PW91 run on intermetallic InW3 (Fm-3m) (remark: doubtful: the cell and its end members may not have kept one structure) finished: enthalpy of mixing ΔH_mix with respect to pure Im-3m tungsten and Im-3m indium = 580.7 meV per atom